Simulation summary

Task: estimate the RPBE//rev-vdW-DF2 result for CH2C(CH2)NC adsorbed on Ni-terminated δ-Ni2Si(100) (axes b < a < c) precovered with 8.6 SiCl per nm² (cell cross-section 1.05 nm^2) (remark: the same calculation in rev-vdW-DF2 missed its lab check on clean surfaces; the layer has a lower arrangement that the search missed).
Answer: formation energy referenced to gas-phase CH4, NH3 and H2 9.09 eV

Task: estimate the rev-vdW-DF2 result for Sn_5 cluster on monolayer MoTe2 (most stable configuration found, no reaction with the surface) (remark: the same calculation in r2SCAN+rVV10 missed its lab check; the program warned about an electronic state).
Answer: E_bind per atom, free-atom reference (positive = stable) 2.65 eV

Q: What does transition-state theory with Eckart tunneling on PBE0-D3(BJ)//ωB97X-D3(BJ) give for the gas-phase reaction of Pt(CH3)2(CO) with H2O giving the oxidative-addition product PtH(CH3)2(OH)(CO) (remark: the same calculation in ωB97M-V missed its lab check on rates; may be far slower at low pressure)?
A: The log10 k at 100 °C (high-pressure limit, k in cm³ molecule⁻¹ s⁻¹) is -29.0, the log10 k at 200 °C (high-pressure limit, k in cm³ molecule⁻¹ s⁻¹) is -25.7, the log10 k at 300 °C (high-pressure limit, k in cm³ molecule⁻¹ s⁻¹) is -23.5 and the log10 k at 400 °C (high-pressure limit, k in cm³ molecule⁻¹ s⁻¹) is -21.9.

Task: estimate the RPBE//rev-vdW-DF2 result for Si2Cl6 on Si-terminated CoSi2(111) with 1.3 iPr-amd nm⁻² preadsorbed (1.49 nm² cell, iPr-amd: N,N'-diisopropylacetamidinate) (remark: the same calculation in rev-vdW-DF2 missed its lab check on clean surfaces; the clean surface's cell may differ in width).
Answer: E_ads − E_ads(clean surface), positive if weaker -0.03 eV

Task: estimate the rev-vdW-DF2 result for the reaction (MeCp)* → cyclo[C(CH2)CHCHCHCH]* + H* on Ir(100) (remark: this method missed its lab check).
Answer: activation energy from the adsorbed reactant 0.55 eV

Task: estimate the RPBE result for Cr at the [0001] Σ13 (31-40) symmetric tilt grain boundary in hcp Ru (solute coverage of one atom per 0.83 nm²) (remark: the same calculation in r2SCAN missed its lab check).
Answer: segregation energy at the preferred site with respect to the substitutional position in bulk Ru (negative = exothermic) -0.39 eV

Q: What does PBE0-D3(BJ)/SMD//B3LYP-D4 give for Hf silicate Hf-O scission by HF with H3O⁺ (aqueous, cluster model Hf(OSiH3)2(OH)-OSiH3) (1 M pre-complexed etchant, +3 explicit H2O, new metal-ligand bond forms first) (remark: this method missed its lab check; the metal has fewer neighbors than in many solids, so may react far more easily than its film; the metal may hold too few waters; ωB97M-V's barriers on metals are below measured ones; forms with a further bridge, which can be much lower, were left out)?
A: The Gibbs free energy of activation ΔG‡ at 25 °C for the greatest climb from the reactants or any previously reached minimum (whether or not on the path) is 37.2 kJ mol⁻¹ and the per-bond log10 TST rate (rate in s⁻¹) for 1 M preassociated etchant at T = 25 °C is 6.3.

Q: What does r²SCAN+rVV10 give for the band of the rock of CH2 bonded to C and Mo (mixed with the rock of CH3 bonded to C; one mode per cell) at the reacting site after the step O-MoCl4* + BEt3 → O-MoEtCl3* + BEt2Cl (earlier: MoCl5 binds at O-H and loses Cl as HCl) on low-cristobalite SiO2(101) (single-silanol coverage: 4.9 nm⁻²) (supercell cross-section 1.6 nm²) (remark: the product may have lower forms)?
A: The portion of the band attributable to the stated motion is 77 %.